Simulation summary

Cs2CuAuCl6 (space group I4/mmm)
functional: r2SCAN
calculated minimum direct energy gap: 0.520 eV

C28H18N2O2 (space group P21/c), pressure: 1.5 GPa
functional: r2SCAN+D3(BJ)
first-shell H bond distance (max.): 1.082 angstrom
(V − V0)/V0: -7.929 %